formula & symmetry & system & theory & remark & result \\
\hline
L12 TiRh$_{3}$ & - & +3% uniaxial strain along [111], other dimensions held & r²SCAN & without LO-TO splitting & maximum zone-center phonon frequency (no LO-TO splitting) 222 cm^-1 \\
NaO2Cl & C2/c & - & LDA & - & atomic volume 13.7 Å3/atom \\
ordered W$_{0.75}$Mo$_{0.25}$S$_{0.75}$Se$_{1.25}$ & P3m1 & -2% biaxial strain in the (0001) plane & r2SCAN+D3(BJ) & - & theoretical minimum direct band gap 1.249 eV \\
ordered Ba$_{0.5}$Sr$_{0.5}$CuSi & P$\bar{3}$m1 & - & HSE & - & theoretical E$_{g}$ 0.00 eV \\
Pd5SnSe2 & I4/mmm & -1.5% biaxial strain in the (001) plane & r2SCAN+D3(BJ) & without LO-TO splitting & maximum zone-center phonon frequency (no LO-TO splitting) 233 cm^-1 \\
IrRh$_{2}$ & P$\bar{3}$m1 & - & rev-vdW-DF2 & - & near-Fermi-level density of states (DOS, window half-width ≈ 0.2 eV) 1.165 states/eV per atom; average Fermi velocity 5.409 10⁵ m/s \\
IrPtSi2 & Pmc21 & - & r²SCAN & - & electrical resistivity at 300 K 22.9 uOhm cm \\
SnZrI$_{5}$Cl & P1 & - & HSE & - & longitudinal wave velocity of the polycrystalline aggregate 1.968 km s⁻¹; polycrystalline transverse sound velocity 1.164 km s⁻¹; θ$_{D}$^el 111.3 K \\
AuGeTe$_{4}$ & C2/m & -1.2% biaxial strain in the (010) plane & HSE & - & theoretical E$_{g}$ 0.00 eV \\
AgCu$_{2}$InSe$_{4}$ & I$\bar{4}$2m & - & PET-MAD-S 1.6 (machine-learned potential) & - & C$_{44}$ 16.08 GPa; ν (Hill average) 0.413 \\
pyrite-type RuS$_{2}$ & Pa$\bar{3}$ & at 6 GPa & r²SCAN & - & Hill-averaged shear modulus G$_{H}$ 140.7 GPa; Hill-averaged Young's modulus 345.6 GPa; C$_{11}$ 479.3 GPa; C$_{12}$ 78.02 GPa; C$_{44}$ 110.6 GPa \\
Sc$_{2}$AlN$_{3}$ & Immm & at 2.5 GPa & evGW@r2SCAN & - & theoretical minimum direct band gap 3.223 eV \\